formula & symmetry & case & functional & highest power factor over relaxation time (300 K) [×10¹⁰ W/(m K² s)] & highest power factor over relaxation time (600 K) [×10¹⁰ W/(m K² s)] & highest power factor over relaxation time (900 K) [×10¹⁰ W/(m K² s)] \\
\hline
Mg$_{2}$Si$_{2}$AsP$_{3}$ & C2, no. 5 & hole carriers & r²SCAN with spin–orbit coupling & 28 & 52 & 62 \\